Simulation summary

formula	symmetry	system	theory	remark	vacuum work function [eV]
tetragonal Au$_{2}$Zn$_{2}$In	I4/mmm, #139	(101) surface plane, 10.7 Å film	optB88-vdW	-	4.53
hexagonal LaIr	P6$_{3}$/mmc, #194	(10$\bar{1}$0) surface plane, 11.5 Å film	DFT-HSE06	-	2.04
Nb$_{5}$Ga$_{3}$	-	(101) surface slab, about 11 Å thick	HISS	-	4.12
Ta2Ti3C5	Immm	(010) surface, 4.4 Å film	DFT-HSE06	doubtful	3.37
Zr2AlSi2	-	(100) film, about 8 Å thick (on the ordered crystal's own axes)	N12-SX	-	4.15
HfZr$_{2}$Se$_{3}$Te$_{3}$	-	As dopant on a Te site (site 3 of 3) in a sheet, 1 in 9	vdW-DF3-opt2	doubtful	5.45
tetragonal RbCuCl$_{3}$	I4/mcm, #140	(100) surface plane, 7.0 Å film	DFT-PBEsol	doubtful	6.34
tetragonal Ba$_{2}$Sr$_{2}$P$_{2}$O	I4/mmm, #139	(100) surface plane, 7.2 Å film	SG4	-	2.41
YScSb2	Pmmn	(010) surface, 12.0 Å film	r²SCAN+rVV10	-	4.18
Nb3Mo2Ru	-	(010) film, about 14 Å thick ({110} on the underlying cubic axes), with Ag for the outermost Ru	DFT-PBEsol	-	4.52
CeFe2P2	I4/mmm	(100) surface, 7.6 Å film	DFT-r2SCAN	-	4.09
cementite-type Cr$_{3}$C	-	(001) surface plane, 8.9 Å film	r²SCAN+rVV10	-	4.66
tetragonal Sc$_{3}$RuPd$_{2}$	P4/mmm, #123	(101) surface plane, 9.2 Å film	r²SCAN+rVV10	-	3.72
cubic TiPdNiGa	F$\bar{4}$3m, #216	(110) surface plane, 8.5 Å film	r²SCAN+rVV10	-	4.38
TiBi	P4/nmm	sheet, 3 layers	DFT-r2SCAN	-	4.35
orthorhombic La$_{3}$Co	Pnma, #62	(001) surface plane, 13.0 Å film	DFT-PBEsol	-	2.60
Zr$_{3}$As$_{2}$	-	(001) surface slab, about 10 Å thick	DFT-PBEsol	-	3.96
W$_{2}$PtPd$_{3}$	-	(110) surface slab, about 9 Å thick (on the ordered crystal's own axes), with Ag for the outermost Pd	DFT-PBEsol	-	5.05
PtSe$_{2}$	-	Ga dopant on a Pt site in a sheet, 1 in 12	vdW-DF3-opt1	-	5.83
monoclinic Y$_{2}$Ni$_{2}$Cu$_{3}$	C2/m, #12	(100) surface plane, 4.4 Å film	HISS	-	2.94
tetragonal IrNiSn$_{4}$	P4/mmm, #123	(101) surface plane, 10.9 Å film	vdW-DF-C09	-	4.23
trigonal RuCoCu$_{2}$Al$_{6}$	P3m1, #156	(11$\bar{2}$0) surface plane, 4.1 Å film	DFT-HSE06	-	4.43
SrRu2SiP	I4mm	(100) surface, 6.2 Å film	r²SCAN+D3(BJ)-ATM	-	3.85
Sr2PdAl	R3m	(11-20) surface, 13.1 Å film	SG4	-	2.78